Calculated properties

PBEsol on HSE06 geometries run on silicon, Co-B pair (Coᵢ–B_Si), charge 0, spin 1, about C3v symmetry, nucleus: Si with 1 B at 2.09 Å and 3 Si at 2.39 Å, 4.26 Å from the atom with the most spin finished: net spin on the atom (in its Voronoi cell) = 0.003 electrons
DD-PBE0 on HSE06 geometries run on 4H-silicon carbide (P6₃mc), vacancy-B pair (V_C–B_C), 4H polytype, charge 0, spin 1/2, on the quasi-cubic site of C and the quasi-cubic site of C, about C1 symmetry, nucleus: Si with 3 C at 1.86 to 1.92 Å, 3.01 Å from the atom with the most spin finished: net spin on the atom (in its Voronoi cell) = 0.099 electrons
DD-PBE0 on HSE06 geometries run on monoclinic hafnium oxide (P2₁/c), interstitial Ta (Taᵢ), charge -2, spin 1/2, about C1 symmetry, nucleus: Hf with 7 O at 2.09 to 2.26 Å, 2.86 Å from the atom with the most spin (remark: this charge is never the stable one) finished: net spin on the atom (in its Voronoi cell) = 0.070 electrons